First-principles data

When an N atom (in C6H20HfN3O3Zr; bonded to 2 C and Zr; one of 3 alike) of the adsorbed product of the step Hf-O-H* + Zr(NMe2)4 → Hf-O-Zr(NMe2)3* + HNMe2 (earlier: HfCl4 binds at O-H and loses Cl as HCl, then H2O replaces the grafted group's Cl with OH, releasing HCl (three times)) on α-cristobalite SiO₂(101) slab with single (Q3) silanols at a coverage of 4.9 nm⁻² (adsorbed at a surface density of 0.61 × 10¹⁴ per cm²) is calculated with PBEsol ΔSCF on r²SCAN+rVV10 geometries (remark: its lab check passed, but had no case like this; the product may have lower forms), the N 1s BE (vs. E_vac of the adsorbate-free surface, one-point calibration to experiment) is 403.15 eV.